Calculated properties

At the DD-PBE0 on HSE06 geometries level, Sc on Zr's site in monoclinic ZrO2 (space group P21/c) (charge 0, spin 1/2, about C1 symmetry, nucleus: Zr with 7 O at 2.05 to 2.26 Å, 2.26 Å from the atom with the most spin) (remark: a lower, rearranged state exists) shows a quadrupole coupling eQVzz/h of ⁹¹Zr of -29.6 MHz and a net spin on the atom (in its Voronoi cell) of -0.013 electrons.
According to HSE06 hybrid DFT, interstitial O near the interface of SiO2 with the ±c faces of 4H-SiC (0.4 Å into the amorphous SiO2 from interface 2, the C face, (000-1), of 4H-SiC against SiO2, bonded to 1 C + 1 Si at charge +1, bonded to 3 Si at charge -2) (remark: one site in one model) has a net spin moment (charge state -1) of 1 μB, a length of the O atom's shortest bond, to Si (charge state -1) of 1.611 Å, an intrinsic atomic orbital (IAO) charge of the O atom (charge state -1) of -0.92 e and a largest Hirshfeld spin of one atom, on C (charge state -1) of 0.57 μB.
At the HSE06 hybrid DFT level, Br_Se in rock-salt lead selenide (space group Fm-3m, cubic) (Δμ_i = 0 for all elements, relative to the elemental phases) (remark: not checked against measurements) shows a formation energy with Fermi level in mid gap of -0.38 eV, a most stable charge with Fermi level in mid gap of 1 e and a formation energy with Fermi level at valence band top (charge +1) of -0.74 eV.
According to r2SCAN+rVV10, the reaction Al* + 3 F* + Hdmae(g) → Al vacancy + AlF2(dmae)(g) + HF(g) (dmae = 2-dimethylaminoethoxide) at a top Al atom (originally bonded to 6 F) on 6-fold site of α-AlF3(01-12) (1.92 nm^2 surface supercell) (remark: this method missed its lab check on which materials etch) has an overall reaction energy per atom removed of 4.85 eV.
At the DD-RSH-CAM level, Li_Ge in ordered GeSe0.75S0.25 (space group P-1, triclinic) (chemically ordered alloy, 2i lattice site, coordination shell of 1 S and 2 Se with mean radius 2.53 Å) (remark: this method missed its lab check) shows a highest stable charge of 0.00 e and a lowest stable charge of -1 e.
At the r2SCAN meta-GGA level, the C_S-C_S complex in 2H-tungsten disulfide (space group P63/mmc, hexagonal) (2H polytype, at the measured lattice, charge -1, D3h symmetry, atom: the other of the defect's two C, with 1 C and 3 W as neighbours) shows an on-site force constant (stiffest axis, with all other atoms held) of 21.5 eV/Å², an on-site force constant (middle axis, with all other atoms held) of 21.2 eV/Å² and an on-site force constant (softest axis, with all other atoms held) of 15.3 eV/Å².
According to PBEsol on HSE06 geometries, the Mn_Ga-O_N complex in wurtzite gallium nitride (charge +1, spin 2, about Cs symmetry, nucleus: Ga with 4 N at 1.94 to 1.98 Å, 3.13 Å from the atom with the most spin, mean of 2 alike) (remark: the isotropic part lacks core polarization) has an isotropic ⁶⁹Ga hyperfine coupling a of 10.7 MHz and an axial ⁶⁹Ga hyperfine coupling b (A∥ = a + 2b) of 0.69 MHz.
According to RPBE//rev-vdW-DF2, SiH4 adsorbed on Mo(110) precovered with 2.3 acac per nm² (1.75 nm² cell, acac: acetylacetonate) (remark: the same calculation in rev-vdW-DF2 missed its lab check on clean surfaces; an adsorbed state may be short-lived; it may split as it lands; the layer has a lower arrangement that the search missed; the clean surface's cell may differ in width) has a change in adsorption energy from the clean surface (positive if weaker) of 0.56 eV.
According to r2SCAN meta-GGA, P migration by the interstitial mechanism in ZrN (space group Fm-3m) (at rest P takes a site of N and pushes that atom out, at the highest saddle for diffusion in three dimensions, P next to 2 N and 2 Zr) has a vibrational energy ħω of P in the fixed host (lower of two modes across the path) of 37 meV and a vibrational energy ħω of P in the fixed host (higher of two modes across the path) of 86 meV.
At the DFT (PBEsol) level, the band of the Ru-O stretch of O bonded to Mo and Ru (the lower in wavenumber of 2 such; one mode per cell) at the reacting site before the step MoO2Cl* → MoO2* + Cl* (earlier: MoO2Cl2 dissociates at its bond to Cl) on bare Ru(0001) (1.0 nm² cell) (remark: such values missed their lab check in r2SCAN+rVV10) shows a harmonic wavenumber of 400 cm-1.
According to r2SCAN+rVV10, the band of the O-H stretch of hydrogen-bonded OH bonded to In and Zn (one mode per cell) at the reacting site after the step O-H* + O-AlMe2* → (O)2AlMe* + CH4 (earlier: AlMe3 monomer binds at O-H and loses Me as CH4) on amorphous InGaZnO4 surface carrying 6.9 × 10¹⁴ OH/cm² (supercell cross-section 1.2 nm²) (remark: such values missed their lab check in r2SCAN+rVV10; one small patch, and a learned potential made the glass; noisy force constants; the product may have lower forms) has a harmonic wavenumber of 3660 cm-1 and a harmonic wavenumber with D in place of H of 2665 cm-1.
At the HISS level, a Si dangling bond (backed by two Si and one Ge, a model of the Pb1 centre) near the interface of SiO2/Si0.75Ge0.25(001) interface with the Si0.75Ge0.25 strained to Si (1.0 Å into the Si0.75Ge0.25 from interface 1, total charge 0, reaction: Si-H → H in one of that atom's back bonds) (remark: one path at one site in one model; the same calculation in HSE06 missed its lab check) shows a forward barrier of 2.12 eV, a reverse barrier of 0.12 eV and a reaction energy (final less initial state) of 2.00 eV.